DFT results

Crystal; Space group; Functional; Remark; Result
Sr2RuAlO6; Fm-3m; LDA (VWN); not the ground state; "mean density of states in a window of roughly ±0.2 eV centred on EF 0.519 states/eV per atom; spin polarisation in the vicinity of the Fermi level -3.39 %; largest atomic spin magnetic moment 0.822 μB"
Fr2ZnH4; I4/mmm; r²SCAN+SOC; -; hole effective mass mh* harmonically averaged over directions 1.189 m_0